Computed values

Compound	Case	Theory	Remark	Result
bare α-Al₂O₃ (0001) substrate	surface Al atom (bonded to 3 O, and to F of the adsorbate; 0.3 Å above the adsorbate-free surface's top heavy atom) beside intact adsorbed ClF3, adsorbed at a surface density of 0.73 × 10¹⁴ per cm²	r2SCAN on r2SCAN+rVV10 geometries	at best metastable, as a reacted form is lower	initial-state Bader charge of Al (no core hole) 2.48 e; atoms-in-molecules (AIM) charge on Al with the core vacancy present and its charge counted 2.99 e
wurtzite aluminum nitride	C_N-Hᵢ complex, net charge 0 e	r²SCAN	-	avg. Bader charge (3 Al sites, 1.9 Å from defect center) 2.38 e; net Bader charge of one aluminum atom located 2.5 Å from the centre of the defect 2.39 e; avg. Bader charge (2 N sites, 2.6 Å from defect center) -2.39 e; avg. Bader charge (2 N sites, 2.8 Å from defect center) -2.40 e; avg. Bader charge (3 Al sites, 3.1 Å from defect center) 2.40 e; net Bader charge of one nitrogen atom located 3.2 Å from the centre of the defect -2.40 e